Calculated properties

Formula	Symmetry	Method	Result
trigonal Ir₃Si₂	No. 164	r²SCAN	volume per atom 14 Å³/atom
tetragonal Ba₂Ag₃O₄Br₂	No. 139	rev-vdW-DF2	total magnetic moment per atom 0.0 μ_B/atom
rhombohedral ordered CaSe₀.₅S₀.₅	No. 166	r2SCAN+rVV10	volume per atom 24 Å³/atom
tetragonal LaZnPO	No. 129	r²SCAN	total magnetic moment per atom 0.0 μ_B/atom